Calculated properties

DFT (r2SCAN) run on ScNiO3 (P4mm) finished: N(E) within ~0.2 eV of EF = 0.281 states/eV per atom
SevenNet-0+D3(BJ) (machine-learned potential) run on Sn2HfGeSi2N8 (Cm) finished: mean atomic volume = 11 A^3/atom
DFT-PBE run on ordered In₀.₂Ga₀.₈P₀.₆As₀.₄ (R3m), uniaxial strain ∥ [0001]: +3% finished: mean ε_trans = -0.509 %
DFT (r2SCAN) run on Ca3SnO (Pm-3m), on the lattice of Sr3SnO finished: incompressibility = 23 GPa
MACE-MPA-0+D3(BJ) (machine-learned potential) run on ordered WSe₁.₂₅Te₀.₇₅ (Cm) finished: Hill shear modulus = 35.75 GPa, Young's modulus (Voigt–Reuss–Hill average) = 90.66 GPa, ν_VRH = 0.268
MACE-MPA-0 (machine-learned potential) run on KLaNb₂O₆ (P4/mmm) finished: lowest ω_opt(Γ) (< 0 if imaginary) = -51.52 cm-1
DFT (LDA) run on SrAgAs (P6₃/mmc), uniaxial strain ∥ [1-100]: +2.4% finished: E_strain = 4.492 meV per atom, uniaxial normal stress (compression negative) = 2.735 GPa
PW91 run on KIrIn (F-43m) (remark: doubtful: it includes the strain energy of another functional's geometry) finished: E_f = 0.6 eV atom⁻¹